First-principles data

r²SCAN shifted to the HSE06 gap predicts that Cu2MgF6 (space group Pnnm) has a direct-transition absorption onset at α = 1 × 10⁴ cm⁻¹ of 4.85 eV, a calculated E_onset − Eg of 0.01 eV, a direct-transition absorption onset at α = 10 × 10⁴ cm⁻¹ of 4.86 eV, an optical absorption coefficient for vertical transitions at a wavelength of 589 nm of 0.00 per μm and an ideal solar conversion efficiency of a 0.5 micron thick PV cell without phonon-assisted absorption of 0.0 %. r²SCAN predicts that LaNi4Pd (space group Cmmm) has a colour parameter L* of 81, a CIE a* of 1, a b* coordinate in CIELAB colour space of 2 and a CIELAB chroma C* of 2. r²SCAN gives Y2Ni4ZnGa3 (space group P-4m2) a worst-axis ρ0λ of 17.8 ×10⁻¹⁶ Ω m². r²SCAN predicts that La7Y3 (space group Immm) has a V/N of 37.0 A^3/atom. r²SCAN+U gives NaNiCo2F8 (space group Cmmm) a Ni NQCC (absolute value) of 8.70 MHz, a highest NQR transition frequency for Ni of 4.36 MHz, a main component Vzz of the EFG tensor at Co of 10.6 ×10²¹ V/m², a (Vxx − Vyy)/Vzz at the Co site of 0.51, a Co NQCC (absolute value) of 107 MHz and a highest NQR transition frequency for Co of 22.4 MHz. r²SCAN+rVV10 predicts that Cs2HgZn2Se4 (space group C2/m) has a ⟨q_Bader⟩(Cs) of 0.78 e, a ⟨q_Bader⟩(Hg) of 0.49 e, a ⟨q_Bader⟩(Zn) of 0.80 e and a ⟨q_Bader⟩(Se) of -0.91 e. r²SCAN predicts that Rb2LiLuF6 (space group Fm-3m) has an enthalpy of formation of -3.59 eV per atom. r²SCAN+rVV10 predicts that the 119Sn Mössbauer spectrum of Sn4SbTe7 (space group P-3m1) has an average isomer shift relative to CaSnO3 or SnO2 of 2.76 mm/s. r²SCAN+rVV10 gives C17H12FNO (space group P-1) a 2p orbital population per C atom (occupied states) of 2.8, a centre of gravity of the occupied C 2p states with respect to the top of the valence band of -4.99 eV, a 1s orbital population per H atom (occupied states) of 0.7, a centre of gravity of the occupied H 1s states with respect to the top of the valence band of -6.13 eV, a 2p orbital population per O atom (occupied states) of 4.7 and a centre of gravity of the occupied O 2p states with respect to the top of the valence band of -3.41 eV. r²SCAN gives Ca6Au2P (space group P2_1/c) a mean Bader atomic volume of calcium of 20.2 Å³, a mean Bader atomic volume of gold of 60.8 Å³ and a mean Bader atomic volume of phosphorus of 39.2 Å³. HSE06 gives double perovskite Sr2GdIrO6 a calculated Eg of 0.83 eV. r²SCAN predicts that W4MoCr5 (space group P4/mmm) has a nearest-neighbour Mo–Cr distance of 2.60 Å and a nearest-neighbour W–Cr distance of 2.61 Å.